Simulation summary

- Al3 Fe2 Ga1 in C2: DFT-HSE06 calculated band gap E$_g$ 0.7 eV
- Al6 Si5 in R$\bar{3}$c: DD-RSH-CAM calculated band gap E$_g$ 0.8 eV
- Ge4 W3 in I4/mmm: SevenNet-0 (machine-learned potential) (remark: without LO-TO splitting) highest phonon wavenumber at q = 0 (without LO–TO splitting) 199 cm-1
- Ga2S2Te in R3m: optB86b-vdW mean density of states in a window of roughly ±0.2 eV centred on E$_F$ 0.264 states/eV per atom